Q: What does r2SCAN give for a (111)-oriented surface of BIr₆Zr₂ [Fm3̄m, cubic] (top layer ZrIr₃, then B)?
A: The Δz of surface Zr (positive away from the slab center) is 0.00 Å and the Δz of surface Ir (positive away from the slab center) is -0.10 Å.

Q: What does r2SCAN give for a (110)-oriented surface of Heusler HoPd₂Sn (top layer HoPd₂Sn, then HoPd₂Sn)?
A: The Δz of surface Ho (positive away from the slab center) is 0.17 Å, the Δz of surface Pd (positive away from the slab center) is -0.14 Å and the Δz of surface Sn (positive away from the slab center) is 0.02 Å.

Q: What does r²SCAN+rVV10 give for the (10-14) surface of TlTmS2 [R-3m] (ending in S over TlTm)?
A: The Δz of surface S (positive away from the slab center) is -0.08 Å.

Q: What does r²SCAN+U give for a (100)-oriented surface of Ca₃Cr₃O₁₆P₄ [P1̄, triclinic] (top layer Ca, then O)?
A: The Δz of surface Ca (positive away from the slab center) is -0.28 Å.